InAg2Se2S (Cc), tin dopant on an indium site, 1 in every 6 substituted; GGA-PBEsol; density of states within about 0.4 eV of the Fermi level: 0.448 states/eV per atom
Al4NiRh2Ir (Amm2); vdW-DF-cx; density of states within about 0.4 eV of the Fermi level: 0.421 states/eV per atom
TiPt4Se8Te2 (P3m1), neutral Te vacancy (site 1 of 2), 45-atom cell; rVV10; density of states within about 0.4 eV of the Fermi level: 0.420 states/eV per atom; spin polarisation near the Fermi level: 8.73 %; net spin moment of the cell: 0.512 μB; largest spin moment on one atom: 0.171 μB
Mn3Fe4Pd3Ni4 (P4mm), Cu substituting for Ni (site 4 of 4), 25% Cu; optB88-vdW; density of states within about 0.4 eV of the Fermi level: 0.960 states/eV per atom; spin polarisation near the Fermi level: -41.86 %; net spin moment of the cell: 24.5 μB; largest spin moment on one atom: 3.587 μB
Ga3AlN3As (Cm), neutral F interstitial, 32-atom cell; GGA-PBEsol; density of states within about 0.4 eV of the Fermi level: 0.057 states/eV per atom
TiAl3-type InPd3 (I4/mmm), yttrium dopant on an indium site, Y doping level: 20%; HSE06; density of states within about 0.4 eV of the Fermi level: 0.266 states/eV per atom
Rh2MnTi3 (P4/mmm), neutral titanium monovacancy (8-fold site), simulation box of 24 atoms; r2SCAN+rVV10; density of states within about 0.4 eV of the Fermi level: 0.433 states/eV per atom
Al6RhRuNb4 (P-3m1); LDA (VWN) (remark: doubtful: the average over energy may be far from the value at the Fermi level itself, and can even change the other way); density of states within about 0.4 eV of the Fermi level: 0.617 states/eV per atom
Ta5NbSi4 (P4/m); r²SCAN; density of states within about 0.4 eV of the Fermi level: 0.500 states/eV per atom; shear modulus (Hill average): 124.2 GPa; Young's modulus (Hill average): 313.7 GPa; energy of mixing from Nb3Si2 and Ta3Si2 in the P4/mbm structure: 7.807 meV/atom; Poisson's ratio (Hill average): 0.263; longitudinal speed of sound in a polycrystal: 5.734 km/s
Pd9CuIn2 (P4/mmm), neutral Cu-on-In antisite, 24-atom cell; r²SCAN; density of states within about 0.4 eV of the Fermi level: 0.842 states/eV per atom
Ga2PdPt3Y2 (P3m1), neutral gallium antisite on the palladium site, simulation box of 32 atoms; r²SCAN; density of states within about 0.4 eV of the Fermi level: 0.444 states/eV per atom
W3Mo (P4/mmm); r²SCAN; density of states within about 0.4 eV of the Fermi level: 0.453 states/eV per atom
Heusler AlNi2V, copper dopant on a nickel site, 1 in every 16 substituted; GGA-PBEsol; density of states within about 0.4 eV of the Fermi level: 1.029 states/eV per atom
Al3AgLa3Ge2 (P31m); HSE06; density of states within about 0.4 eV of the Fermi level: 0.358 states/eV per atom
Ag4BiSb (F-43m); r2SCAN+rVV10 (remark: doubtful); density of states within about 0.4 eV of the Fermi level: 0.398 states/eV per atom
ZnMoZrHf (F-43m), neutral hafnium monovacancy, simulation box of 32 atoms; HSEsol; density of states within about 0.4 eV of the Fermi level: 0.639 states/eV per atom
Cu2GeS3 (Imm2), rhodium dopant on a germanium site, 1 in every 5 substituted; LDA; density of states within about 0.4 eV of the Fermi level: 0.255 states/eV per atom
CuNi4Y2As3 (P-4m2), neutral nickel monovacancy (site 2 of 3), simulation box of 30 atoms; HSE06; density of states within about 0.4 eV of the Fermi level: 0.327 states/eV per atom
RuWHfC (P-6m2), neutral carbon interstitial, simulation box of 32 atoms; GGA-PBEsol; density of states within about 0.4 eV of the Fermi level: 0.519 states/eV per atom
Co3Ir3W2 (P-6m2), rhodium dopant on an iridium site, Rh doping level: 16.7%; HISS; density of states within about 0.4 eV of the Fermi level: 0.283 states/eV per atom; spin polarisation near the Fermi level: -7.70 %; net spin moment of the cell: 9.798 μB; largest spin moment on one atom: 1.969 μB
Al5Mn2Y (I4/mmm); r2SCAN+rVV10; density of states within about 0.4 eV of the Fermi level: 0.406 states/eV per atom; spin polarisation near the Fermi level: -27.60 %; largest spin moment on one atom: 3.363 μB
W7Ta (P-4m2), neutral interstitial hydrogen, simulation box of 32 atoms; r2SCAN+SOC; density of states within about 0.4 eV of the Fermi level: 0.399 states/eV per atom
In3Y10Te3 (P-62m), neutral tellurium monovacancy, simulation box of 32 atoms; LDA; density of states within about 0.4 eV of the Fermi level: 0.938 states/eV per atom
Sn2SrBa2Sb4 (C2/m), germanium dopant on an antimony site (7-fold site), 1 in every 16 substituted; GGA-PBEsol; density of states within about 0.4 eV of the Fermi level: 0.344 states/eV per atom